Simulation summary

When HgBeTe2 in I-42d is calculated with r²SCAN, the electronic dielectric permittivity εel (r2SCAN meta-GGA) is 9.45.
When Ag12Al11AsSe12S12 in P1 is calculated with r2SCANh, the average volume per atom is 23.0 Å³ per atom.